Within r2SCAN+rVV10, the (010) face of copper(I) dicyanamide (CuC2N3) [Cmcm, orthorhombic] (outermost layer N, subsurface 2 C, from the bulk band edges) is found to have an electron affinity of 3.71 eV. The (11-1) face of W(PO4)F [C2/c, monoclinic] (outermost layer O, subsurface P, from the bulk band edges) was studied in r2SCAN+U, where its ionization potential equals 9.47 eV. Dy replacing In in AsInS₃ [Pnma] was studied in HSE (remark: 4f levels left out), where its transition level above valence band (+2/0) equals 0.32 eV and its transition level below conduction band (+2/0) equals 1.34 eV. The (001) face of Y5Rh4Ir [P4/mmm, tetragonal] (outermost layer half a plane of Rh, subsurface Y and Ir) was studied in r²SCAN, where its work function equals 3.59 eV. Substitutional Be on the B site (Be_B) in α-neodymium metaborate (Wyckoff 4e, x = 0, y = 0.78, z = 0.25) was studied in r2SCAN with HSE06 band edges (remark: further charges may be stable), where its zero phonon line (electron capture at charge 0) equals 6.06 eV, its relaxation energy (electron capture at charge 0) equals 1.18 eV, its mean phonon energy (electron capture at charge 0) equals 104 meV, its lower bound on the Huang Rhys factor (electron capture at charge 0) equals 11.4, its classical barrier to nonradiative capture (electron capture at charge 0) equals 5.04 eV and its emission peak if radiative (electron capture at charge 0) equals 4.88 eV. Mg3Al14O24 [Cm, monoclinic] was studied in r2SCAN with HSE06 band edges (remark: only lower bounds), where its p type limit above valence band equals 2.46 eV and its n type limit below conduction band equals 1.39 eV. Substitutional Si on the Ga site (Si_Ga) in Ga2GeSe [I-42d, tetragonal] (under the most favorable growth conditions for the defect) was studied in r2SCAN with HSE06 band edges, where its formation energy with Fermi level at valence band top (charge +1) equals 0.33 eV, its formation energy with Fermi level at valence band top (charge 0) equals 1.53 eV and its formation energy with Fermi level at valence band top (charge -1) equals 3.19 eV. Within r²SCAN, the (10-14) face of SrTi(BO3)2 [R-3, rhombohedral] (outermost layer O, subsurface O and B) is found to have an outer atoms move out from slab middle (O) of -0.31 Å. The (12-1) face of Ge3Si13 [P1, triclinic] (outermost layer Ge2Si6, subsurface GeSi7) was studied in r²SCAN, where its work function equals 4.81 eV. The (001) face of InRhO3 [Pnma, orthorhombic] (outermost layer 2 O, subsurface O) was studied in r²SCAN, where its surface energy equals 1.65 J/m2. Within HSE, substitutional Cr on the Pb site (Cr_Pb) in PZT 50/50 (Pb2ZrTiO6) [R3m, rhombohedral] (position 3a, x/a = 0, y/b = 0, z/c = 0) is found to have a zero phonon line (electron capture at charge +1) of 2.01 eV, a relaxation energy (electron capture at charge +1) of 1.91 eV, a mean phonon energy (electron capture at charge +1) of 44 meV and a classical barrier to nonradiative capture (electron capture at charge +1) of 0.00 eV. Sc5O2 [C2/c, monoclinic] was studied in r²SCAN, where its magnetic moment equals 0.00 μB/atom. The vacancy-Be pair (V_Ga–Be_Ga) in gallium nitride (GaN) was studied in HSE (remark: Be_Ga–v_Ga(+2) can rearrange into a lower defect; the host may rearrange around Be_Ga–v_Ga(+2); Be_Ga–v_Ga can rearrange into a lower defect), where its binding energy (positive if they attract) (Fermi level at the valence band's top) equals 1.36 eV. Within r²SCAN, the H-Sn pair (H_i–Sn_Si) in silicon (Si) is found to have a transition level above valence band (+1/-1) of 0.45 eV. The (11-20) face of Ag5Pb2O6 [P-31m, trigonal] (outermost layer O, subsurface Ag2Pb2 (out of Ag3Pb2) and O) was studied in r²SCAN, where its work function equals 4.74 eV. The (001) face of thorium diselenide (ThSe2) [Pnma, orthorhombic] (outermost layer Se, subsurface Th, from the bulk band edges) was studied in HSE, where its electron affinity equals 3.77 eV.